Calculated properties

crystal & symmetry & theory & result \\
\hline
InBPAs & P3m1, no. 156 & LDA & elastic constant C33 248.8 GPa; elastic constant C44 41.14 GPa; Poisson's ratio (Hill average) 0.268; Vickers hardness (empirical estimate) 7.330 GPa; longitudinal speed of sound in a polycrystal 5.447 km/s; transverse speed of sound in a polycrystal 3.065 km/s \\
TiPdAl$_5$ & P4/mmm, no. 123 & PBEsol & elastic constant C33 186.0 GPa; elastic constant C44 62.38 GPa; Poisson's ratio (Hill average) 0.289; longitudinal speed of sound in a polycrystal 6.696 km/s; transverse speed of sound in a polycrystal 3.645 km/s; elastic Debye temperature 478.8 K \\
Pb$_3$Sb$_2$S$_4$Te$_2$ & R$\bar{3}$m, no. 166 & rVV10 & elastic constant C33 54.70 GPa; elastic constant C44 27.61 GPa; Poisson's ratio (Hill average) 0.264 \\
Hf2Cu2Si2AsP & P4mm & HSE06 & elastic constant C33 203.8 GPa; elastic constant C44 91.80 GPa; Poisson's ratio (Hill average) 0.232; longitudinal speed of sound in a polycrystal 5.496 km/s; transverse speed of sound in a polycrystal 3.248 km/s; elastic Debye temperature 430.0 K \\
Rh$_2$Ga$_2$Ge & P$\bar{3}$m1, no. 164 & PBEsol & elastic constant C33 234.0 GPa; elastic constant C44 48.70 GPa; Poisson's ratio (Hill average) 0.362; longitudinal speed of sound in a polycrystal 4.967 km/s; transverse speed of sound in a polycrystal 2.309 km/s; elastic Debye temperature 311.3 K \\
SrPd$_2$GeP & I4mm, no. 107 & PBEsol & elastic constant C33 160.7 GPa; elastic constant C44 54.44 GPa; Poisson's ratio (Hill average) 0.306; longitudinal speed of sound in a polycrystal 4.706 km/s; transverse speed of sound in a polycrystal 2.487 km/s; elastic Debye temperature 314.5 K \\
In$_2$Au$_3$P$_5$ & R3m, no. 160 & r2SCAN & elastic constant C33 103.6 GPa; elastic constant C44 4.70 GPa; Poisson's ratio (Hill average) 0.444; longitudinal speed of sound in a polycrystal 3.678 km/s; transverse speed of sound in a polycrystal 1.172 km/s; elastic Debye temperature 140.1 K \\
Ta3Cr2 & R-3m & HSE06 & elastic constant C33 286.8 GPa; elastic constant C44 137.8 GPa; Poisson's ratio (Hill average) 0.313; longitudinal speed of sound in a polycrystal 5.018 km/s; transverse speed of sound in a polycrystal 2.619 km/s; elastic Debye temperature 350.9 K \\
Zr$_2$S & P6$_3$/mmc, no. 194 & r2SCAN & elastic constant C33 271.5 GPa; elastic constant C44 80.59 GPa; Poisson's ratio (Hill average) 0.271; longitudinal speed of sound in a polycrystal 6.090 km/s; transverse speed of sound in a polycrystal 3.413 km/s; elastic Debye temperature 413.7 K \\
In2S2Te & I41md & PBEsol & elastic constant C33 30.04 GPa; elastic constant C44 11.64 GPa; Poisson's ratio (Hill average) 0.235; longitudinal speed of sound in a polycrystal 2.605 km/s; transverse speed of sound in a polycrystal 1.534 km/s; elastic Debye temperature 160.9 K \\
V$_3$C$_2$ & R$\bar{3}$c, no. 167 & PBEsol & elastic constant C33 459.9 GPa; elastic constant C44 167.3 GPa; Poisson's ratio (Hill average) 0.284; longitudinal speed of sound in a polycrystal 8.882 km/s; transverse speed of sound in a polycrystal 4.876 km/s; elastic Debye temperature 751.5 K \\
Ba$_2$SrCd$_2$ & P$\bar{3}$m1, no. 164 & PBEsol & elastic constant C33 28.91 GPa; elastic constant C44 11.13 GPa; Drude plasma energy (mean over directions) 2.911 eV; Drude plasma energy (in the basal plane) 2.726 eV; Drude plasma energy (along c) 3.250 eV; resistivity times mean free path, ρλ (mean over directions) 20.11 10⁻¹⁶ Ω m² \\
Ti$_2$Mo$_3$WC$_3$ & P3m1, no. 156 & PBEsol & elastic constant C33 459.6 GPa; elastic constant C44 99.65 GPa; Poisson's ratio (Hill average) 0.279; longitudinal speed of sound in a polycrystal 6.881 km/s; transverse speed of sound in a polycrystal 3.812 km/s; elastic Debye temperature 547.9 K \\
YScP2 & R-3m & PBEsol & elastic constant C33 159.9 GPa; elastic constant C44 80.49 GPa; Poisson's ratio (Hill average) 0.233; longitudinal speed of sound in a polycrystal 6.678 km/s; transverse speed of sound in a polycrystal 3.941 km/s; elastic Debye temperature 479.2 K \\
MgRh$_2$NiC & P4/mmm, no. 123 & HSE06 & elastic constant C33 340.9 GPa; elastic constant C44 80.42 GPa; Poisson's ratio (Hill average) 0.293; longitudinal speed of sound in a polycrystal 6.559 km/s; transverse speed of sound in a polycrystal 3.546 km/s; elastic Debye temperature 512.5 K \\
NbW$_4$VC$_6$ & P$\bar{6}$m2, no. 187 & PBEsol & elastic constant C33 893.7 GPa; elastic constant C44 214.9 GPa; Poisson's ratio (Hill average) 0.243; longitudinal speed of sound in a polycrystal 7.203 km/s; transverse speed of sound in a polycrystal 4.197 km/s; elastic Debye temperature 637.9 K \\